Computed values

Formula & Case & Functional & Remark & Result \\
\hline
polar orthorhombic (Pca21) HfO2 with Ce on 12.5% of the cation sites & (001) film at +2% biaxial strain, one quasi-random Hf28Ce4O64 cell, lowest unconstrained path found for polarization reversal in 32 formula units & r²SCAN & not checked against measurements; the path passes a structure below both polar states & activation barrier for ferroelectric switching 10.4 meV per formula unit \\
anion-doped polar o-ZrO₂ with 3.12% of the anion sites occupied by N and 1.56% of the O sites vacant as charge compensation & (111) film at 0% biaxial strain, Zr32O61N2 cell, lowest unconstrained path found for polarization reversal in 32 formula units & PBEsol & not checked against measurements; its saddle is one of uniform reversal & activation barrier for ferroelectric switching 30.5 meV per formula unit \\
polar Pca2₁ Hf₀.₂₅Zr₀.₇₅O₂ containing Sr on 3.12% of cation sites together with compensating O-site vacancies on 1.56% of O sites & unstressed, one Zr₂₄Hf₇SrO₆₃ SQS, uniform polarization inversion, polar → tetragonal → reversed polar & LDA & not checked against measurements & activation barrier for ferroelectric switching 39.5 meV per formula unit; E_reversed − E_initial (dopants fixed in place) 25.7 meV per formula unit; c-axis spontaneous polarization, half the polarization change on switching 50.7 μC cm⁻² \\
Al-doped polar orthorhombic ZrO₂ (Pca2₁) with Al on 6.25% of cation sites, compensating vacancies on 1.56% of O sites, and the dopants filling adjacent cation planes normal to b in turn & free of stress, Zr₃₀Al₂O₆₃ per cell, coherent 180° polarization switching through the tetragonal (t) phase & HSE06 on r2SCAN+rVV10 geometries & not checked against measurements; the path passes a structure below both polar states & activation barrier for ferroelectric switching 10.0 meV per formula unit \\
polar orthorhombic (Pca21) Hf0.75Zr0.25O2 with uncompensated vacancies on 6.25% of the O sites & stress-free, one quasi-random Hf24Zr8O60 cell, uniform polarization reversal through the tetragonal structure & HSE06 on r2SCAN+rVV10 geometries & not checked against measurements & activation barrier for ferroelectric switching 75.4 meV per formula unit \\
orthorhombic Pca2_1 Hf₀.₅Zr₀.₅O₂ with La and Gd on 3.12% and 3.12% of the cation sites and compensating V_O on 1.56% of the O sites & 0 GPa, one Hf₁₅Zr₁₅LaGdO₆₃ quasirandom supercell, spatially uniform +P to −P switching, cross-plane oxygen motion through Pbcm & r²SCAN & not checked against measurements & activation barrier for ferroelectric switching 149.7 meV per formula unit; E_reversed − E_initial (dopants fixed in place) -3.5 meV per formula unit; c-axis spontaneous polarization, half the polarization change on switching 67.0 μC cm⁻² \\
wurtzite AlN with Zn on 16.7% of the cation sites and Hf on 16.7% of the cation sites & (0001) film at -1% biaxial strain, one quasi-random Al32Zn8Hf8N48 cell, lowest unconstrained path found for polarization reversal in 48 formula units & r²SCAN & not checked against measurements & activation barrier for ferroelectric switching 75.4 meV per formula unit \\
beryllium- and zirconium-codoped wurtzite AlN, with 16.7% and 16.7% of cation sites occupied, respectively & fully relaxed, one Al₃₂Be₈Zr₈N₄₈ SQS, uniform switching through the layered hexagonal (P6_3/mmc) structure & r²SCAN & not checked against measurements & activation barrier for ferroelectric switching 176.2 meV per formula unit; E_reversed − E_initial (dopants fixed in place) -3.7 meV per formula unit; c-axis spontaneous polarization, half the polarization change on switching 118.6 μC cm⁻² \\
polar Pca2₁ HfO₂ containing Gd on 12.5% of cation sites together with compensating O-site vacancies on 3.12% of O sites & biaxially strained (0%) (001) film, single Hf₂₈Gd₄O₆₂ SQS, coherent polarization reversal through the tetragonal structure & HSE06 on r2SCAN+rVV10 geometries & not checked against measurements & activation barrier for ferroelectric switching 43.1 meV per formula unit \\
wurtzite Zn0.67Mg0.33O with Si on 4.17% of the cation sites and compensating vacancies on 4.17% of the cation sites & stress-free, one quasi-random Zn28Mg16Si2O48 cell, lowest unconstrained path found for polarization reversal in 48 formula units & HSE06 on r2SCAN+rVV10 geometries & not checked against measurements & activation barrier for ferroelectric switching 15.8 meV per formula unit \\
polar Pca2₁ ZrO₂ containing Ho on 6.25% of cation sites together with compensating O-site vacancies on 1.56% of O sites & zero external stress, single Zr₃₀Ho₂O₆₃ SQS cell, lowest-lying free (unconstrained) switching path found, 32-f.u. cell & r2SCAN+rVV10 & not checked against measurements & activation barrier for ferroelectric switching 27.6 meV per formula unit \\
polar Pca2₁ Hf₀.₇₅Zr₀.₂₅O₂ containing Ga on 6.25% of cation sites together with compensating O-site vacancies on 1.56% of O sites & unstressed, one Hf₂₃Zr₇Ga₂O₆₃ SQS, uniform polarization inversion, polar → tetragonal → reversed polar & LDA & not checked against measurements; the tetragonal structure is distorted & activation barrier for ferroelectric switching 51.2 meV per formula unit; E_reversed − E_initial (dopants fixed in place) 35.6 meV per formula unit; c-axis spontaneous polarization, half the polarization change on switching 48.8 μC cm⁻² \\